First-principles data

* tetragonal intermetallic Fe4CoNi15 in P4/mmm, at a pressure of 6 GPa: r2SCAN+rVV10 magnetic moment 1.26 Bohr magnetons per atom